Calculated properties

[r2SCAN] CdIn2GeN4 in #31: bulk modulus B0 = 150 GPa